Simulation summary

When an O atom (neighbours Ga at 1.87 Å (which has 4 O), In at 2.16 Å (5 O), Zn at 2.26 Å (5 O), In at 2.34 Å (5 O); 2.39 Å from the defect) at an O vacancy (charge +2; the missing O was bonded to 3 In and 1 Zn; nearest metals Zn at 1.7 Å, In at 2.2 Å, In at 2.3 Å, Ga at 3.1 Å and Ga at 3.3 Å) in non-crystalline InGaZnO₄ is calculated with r2SCAN ΔSCF (remark: not checked against measurements; a learned potential made the glass; includes a lasting rearrangement of the glass; without the cell's charged background, about 0.2 eV higher per unit of positive charge), the O 1s core-level binding energy shift relative to the O average in the defect-free film is 0.22 eV.